Within HSE06, neutral Va_{Pt} (14-fold site) in rhombohedral Sc4Pt3Ag in R-3m (32 atoms per supercell) is found to have an average DOS within approximately ±0.4 eV of the Fermi level of 0.461 states/eV per atom. Within optB88-vdW, neutral Va_{Ge} (site 2 of 2) in trigonal Zr2Ge in P31m (27-atom supercell, Ge-rich conditions) (remark: doubtful: it includes the strain energy of another functional's geometry) is found to have an energy of formation of 3.58 eV. Within GGA-PBEsol, a (11-20)-oriented surface of rhombohedral KErTe2 in R-3m (t_film = 4.4 Å) is found to have a net magnetic moment μ of 0.74 Bohr magnetons per atom. tetragonal LaYSb in P4/nmm was studied in SevenNet-l3i5 (machine-learned potential), where its Hill-averaged shear modulus G_H equals 16.46 GPa, its E_VRH equals 45.18 GPa, its second-order elastic constant C11 equals 72.53 GPa, its second-order elastic constant C12 equals 54.71 GPa, its second-order elastic constant C13 equals 43.09 GPa and its second-order elastic constant C33 equals 109.4 GPa.